First-principles data

DFT (PBEsol) gives the (10-11) surface of hexagonal Zr<sub>3</sub>Ti<sub>2</sub>Si<sub>3</sub> (zirconium titanium silicide) [P6<sub>3</sub>/mcm] a vacuum work function of 3.4 eV.
r2SCAN meta-GGA gives the (116) surface of tetragonal intermetallic Nb<sub>2</sub>W<sub>3</sub> [I4/mmm] a vacuum work function of 4.0 eV.
DFT (PBEsol) gives the (210) surface of inverse Heusler CoFe<sub>2</sub>Si a vacuum work function of 4.5 eV.
r2SCAN meta-GGA gives the (010) surface of CuPS [Pnma] a vacuum work function of 5.3 eV.